First-principles data

Q: What does r²SCAN give for thallium metaniobate [R3m]?
A: The cell volume per atom is 13.9 Å³ per atom.